Simulation summary

Rb2VMnF6 (Fm-3m); PBEsol; enthalpy of formation: -2.54 eV/atom
HgCd$_{3}$S$_{2}$Se$_{2}$ (R3m); PBEsol; enthalpy of formation: -0.39 eV/atom